low-density amorphous structure of InGaZnO₄ at 5.53 grams per cubic centimetre, In atom (neighbours O at 2.01, 2.14 and 2.23 Å; nearest metal Zn at 2.61 Å; 2.96 Å from the defect) with the most spin in its sphere at an O vacancy holding one H (charge 0; as H on metal; the missing O was bonded to 3 In and 1 Ga; nearest metals Ga at 1.9 Å, In at 2.6 Å, In at 2.6 Å, In at 3.2 Å and Ga at 3.2 Å); r2SCAN (remark: a learned potential made the glass; this form is never the stable one in HSE06); net s spin on the atom (in its PAW sphere) 0.143 electrons; net p spin on the atom (in its PAW sphere) 0.095 electrons; net d spin on the atom (in its PAW sphere) 0.001 electrons